Computed values

formula, space group, system, theory, result
NaH2AsO4·H2O, "P2_1/m, No. 11", negative charge carriers (e⁻), HSE06+SOC, Seebeck coefficient at 900 K (doping 1e+18 per cm³) -557 μV/K; Seebeck coefficient at 900 K (doping 1e+19 per cm³) -360 μV/K; Seebeck coefficient at 900 K (doping 1e+20 per cm³) -175 μV/K
LiAlB14, Imma, holes, HSE06+SOC, Seebeck coefficient at 900 K (doping 1e+18 per cm³) 717 μV/K; Seebeck coefficient at 900 K (doping 1e+19 per cm³) 519 μV/K; Seebeck coefficient at 900 K (doping 1e+20 per cm³) 326 μV/K; Seebeck coefficient at 900 K (doping 1e+21 per cm³) 147 μV/K
orthorhombic SrHfO3, "Pnma, No. 62", holes, r2SCAN+SOC, Seebeck coefficient at 900 K (doping 1e+18 per cm³) 902 μV/K; Seebeck coefficient at 900 K (doping 1e+19 per cm³) 703 μV/K; Seebeck coefficient at 900 K (doping 1e+20 per cm³) 505 μV/K; Seebeck coefficient at 900 K (doping 1e+21 per cm³) 308 μV/K
Ag2CdSnTe3S, "Cm, No. 8", negative charge carriers (e⁻), HSE06+SOC, Seebeck coefficient at 900 K (doping 1e+18 per cm³) -311 μV/K; Seebeck coefficient at 900 K (doping 1e+19 per cm³) -227 μV/K; Seebeck coefficient at 900 K (doping 1e+20 per cm³) -128 μV/K